SrCaPI (Pmm2, No. 25), at 3 GPa by PBEsol -> length of lattice vector a 4.478 angstrom, cell length b 4.530 angstrom, c 7.324 angstrom, density 3.192 g/cm³, average nearest-neighbor distance 2.769 angstrom, d_min(I–first shell) 3.078 angstrom
Sn2S3Se (P3m1, No. 156) by PBE+D3(BJ) -> length of lattice vector a 3.709 angstrom, c 23.43 angstrom, density 4.907 g/cm³, average nearest-neighbor distance 2.612 angstrom
NbMoN2 (P63/mmc), +3% biaxial strain in the (0001) plane by PBE -> length of lattice vector a 2.975 angstrom, c 11.40 angstrom, density 8.240 g/cm³, average nearest-neighbor distance 2.208 angstrom, d_min(N–first shell) 2.184 angstrom, longest N–neighbour distance in the first coordination sphere 2.282 angstrom
HfTi3O8 (Cm, No. 8), +1% biaxial strain in the (100) plane by PBEsol -> length of lattice vector a 12.48 angstrom, cell length b 3.870 angstrom, c 8.810 angstrom, density 4.962 g/cm³, average nearest-neighbor distance 1.863 angstrom, d_min(Ti–first shell) 1.743 angstrom
TiFePb (P-62m, No. 189), at 2 GPa by PBEsol -> length of lattice vector a 7.273 angstrom, c 3.295 angstrom, density 10.26 g/cm³, average nearest-neighbor distance 2.681 angstrom, ⟨d⟩ from the Fe site to its 12 NNs 2.915 angstrom
FePtNi6 (P4/mmm, No. 123), +1% uniaxial strain along [110] by PBE -> length of lattice vector a 3.627 angstrom, c 7.128 angstrom, density 10.68 g/cm³, average nearest-neighbor distance 2.504 angstrom, d_min(Fe–first shell) 2.488 angstrom, longest Fe–neighbour distance in the first coordination sphere 2.577 angstrom
InAl2P3 (P3m1, No. 156), +2% uniaxial strain along [1-100] by PBE -> length of lattice vector a 4.049 angstrom, c 9.772 angstrom, density 3.174 g/cm³, average nearest-neighbor distance 2.409 angstrom, d_min(Al–first shell) 2.367 angstrom, longest Al–neighbour distance in the first coordination sphere 2.449 angstrom
ZrO2 (P42/nmc), -1.2% biaxial strain in the (001) plane by PBE -> length of lattice vector a 3.568 angstrom, c 5.295 angstrom, density 6.073 g/cm³, average nearest-neighbor distance 2.059 angstrom, d_min(Zr–first shell) 2.059 angstrom, longest Zr–neighbour distance in the first coordination sphere 2.059 angstrom; vs measured: unstrained ZrO2 (tetragonal, P42/nmc): a = 5.11 Å (face-centred fluorite-type cell), density 6.1 g/cm³ (high-temperature form)
GeSb2Se2Te2, sheet by PBE -> length of lattice vector a 4.153 angstrom, average nearest-neighbor distance 2.875 angstrom, separation of the outermost nuclei along the surface normal 10.79 angstrom
Ti3Ni3GeSi2 (P-62m, No. 189), at 12 GPa by PBEsol -> length of lattice vector a 5.952 angstrom, c 3.615 angstrom, density 6.714 g/cm³, average nearest-neighbor distance 2.362 angstrom, ⟨d⟩ from the Ni site to its 12 NNs 2.594 angstrom
Na2NiO2F (P-3m1, No. 164) by PBE+U -> length of lattice vector a 3.062 angstrom, c 16.22 angstrom
Co2CuAl2 (R-3m, No. 166) by PBE -> length of lattice vector a 2.685 angstrom, c 30.64 angstrom, density 6.130 g/cm³, average nearest-neighbor distance 2.474 angstrom, longest Co–neighbour distance in the first coordination sphere 2.685 angstrom